First-principles data

| Crystal | Space group | System | Method | Remark | Result |
|---|---|---|---|---|---|
| Ba1 Mg1 O2 | P3121, trigonal | - | DFT-LDA | - | ⟨ε∞⟩ 3.668; zero-frequency electronic refractive index (directional average) 1.915; birefringence Δn (ne − no) 0.025 |
| F4 Rb2 V1 | I4/mmm, tetragonal | -1% biaxial strain in the (001) plane | r2SCAN meta-GGA | - | V/N 16.8 Å³/atom |
| Ag2 Ba1 S4 Sn1 | I222, orthorhombic | - | HSE06 hybrid DFT | - | min. optical phonon freq. at Γ (imag. as negative) 42.40 1/cm |
| Nb1 Sb1 Zr1 | I4/mmm, tetragonal | -1% biaxial strain in the (100) plane | GGA-PBEsol | - | DOS within ~0.2 eV of EF 0.551 states/eV per atom; E_strain 1.830 meV/atom; average in-plane stress (tensile positive) -1.404 GPa |
| GeSi5C2 | Amm2 | - | WC | - | DOS within ~0.2 eV of EF 0.102 states/eV per atom |
| Ag1 O2 Rb1 | Cmcm, orthorhombic | - | MACE-MPA-0 (machine-learned potential) | - | enthalpy of formation -0.80 eV/atom |
| LiZrIrSn | F-43m | - | DFT-LDA | - | bulk modulus B 168 GPa |
| As3 Cs2 K2 Mg4 Sb1 | I4mm, tetragonal | +1.5% biaxial strain in the (001) plane, other dimensions held | PET-OMAD-S (machine-learned potential) | - | min. optical phonon freq. at Γ (imag. as negative) 50.59 1/cm |
| Pd7 Zn1 | I4/mmm, tetragonal | - | GGA-PBEsol | - | min. optical phonon freq. at Γ (imag. as negative) 101.2 1/cm |
| Cu1 F1 Sb1 Sr1 | P4/nmm, tetragonal | - | HSE06 hybrid DFT | - | enthalpy of formation -1.79 eV/atom |
| Co3 Ni2 Rh1 | P4/mmm, tetragonal | - | vdW-DF-cx | doubtful: it includes the strain energy of another functional's geometry | enthalpy of formation 0.07 eV/atom |
| Cd1 Hg1 S1 Te1 | Pm, monoclinic | - | GGA-PBEsol | - | V/N 29.5 Å³/atom |
| Al3 Rh1 Sn2 Y3 | P-62m, hexagonal | - | HSE12s | - | elastic modulus C33 174.1 GPa; elastic modulus C44 87.87 GPa; Poisson's ratio νH in the Hill approximation 0.213; longitudinal sound speed in the polycrystalline material 5.381 km/s; polycrystalline shear wave velocity 3.251 km/s; θD from the mean sound velocity 384.0 K |
| Al1 Cu7 | Fm-3m, cubic | - | GGA-PBEsol | - | enthalpy of formation -0.10 eV/atom |
| delafossite RhPdO2 | - | -1% uniaxial strain along [11-20] | r2SCAN meta-GGA | - | min. optical phonon freq. at Γ (imag. as negative) 142.8 1/cm |
| Nb3Sb | Pm-3n | +2.4% biaxial strain in the (110) plane | r2SCAN+SOC | - | DOS within ~0.2 eV of EF 0.531 states/eV per atom; E_strain 18.40 meV/atom; average in-plane stress (tensile positive) 6.420 GPa |
| Ba2 Cu3 | R-3m, rhombohedral | - | BEEF-vdW | - | V/N 30.4 Å³/atom |
| Ga1 In1 S1 Te1 | P3m1, trigonal | - | PET-OMat-S+D3(BJ) (machine-learned potential) | - | V/N 27.6 Å³/atom |
| Al1 As1 O1 Zn1 | Pca21, orthorhombic | - | r2SCAN meta-GGA | - | V/N 16.4 Å³/atom |
| Bi1 S1 Sb1 Te2 | C2/m, monoclinic | - | DFT-LDA | - | theoretical band gap Eg 0.00 eV |
| Al1 Ga1 S6 Zn3 | R3m, rhombohedral | - | HSE06+D3(BJ) | - | enthalpy of formation -1.00 eV/atom |
| Au1 Ba1 Ga1 Ge2 | I-4m2, tetragonal | - | HSE06 hybrid DFT | doubtful: it includes the strain energy of another functional's geometry | enthalpy of formation -0.46 eV/atom |
| Hf1 Mg1 Ni1 Pd1 | Cmm2, orthorhombic | - | r2SCAN meta-GGA | - | V/N 16.4 Å³/atom |
| B3 BeTe | - | -0.75% uniaxial strain along [110] | GGA-PBEsol | - | min. optical phonon freq. at Γ (imag. as negative) 473.8 1/cm; isotropic average of the lattice thermal conductivity tensor at 300 K 85.46 W/m-K; directionally averaged lattice thermal conductivity at 300 K without isotope scattering 171.6 W/m-K |